First-principles data

r2SCAN+rVV10 run on β-ZrF4(100), reaction ZrCl3* + F* → Zr vacancy + ZrFCl3(g) at a top Zr atom (originally bonded to 6 F), 1.54 nm² cell (remark: not checked against measurements; a state may be metastable) finished: desorption energy of the etch product = 2.85 eV